Calculated properties

formula, case, theory, remark, "percentage change from bulk in the separation of cation layers 1 and 2 (labelled from the surface inwards, mean of upper and lower faces) [%]", "percentage change from bulk in the separation of cation layers 2 and 3 (labelled from the surface inwards, mean of upper and lower faces) [%]", "percentage change from bulk in the separation of cation layers 3 and 4 (labelled from the surface inwards, mean of upper and lower faces) [%]"
isolated slab with 6 metal-atom layers built from bulk ferroelectric Pca21 ZrO2 in the (010) orientation, "polar axis c, with 1 HF taken up on each face per 27 Å² cell", r²SCAN+rVV10, not checked against measurements, -1.4, 0.3, -0.6